2H-WSe2 (P63/mmc) with V on 12.5% of the W sites (2.0×10²¹ cm⁻³), bulk layered crystal, periodic array of neutral dopants, at the undoped r2SCAN+rVV10 lattice, no spin-orbit coupling
functional: TASK on r2SCAN+rVV10 geometries
remark: not checked against measurements
mean energy of the majority-spin V d level in the conduction band (above the valence band edge): 1.59 eV
bottom of the majority-spin V d level in the conduction band (above the valence band edge): 0.82 eV
top of the majority-spin V d level in the conduction band (above the valence band edge): 2.68 eV
filling of the majority-spin V d level in the conduction band: 0.0 %
share on V of the majority-spin V d level in the conduction band: 45 %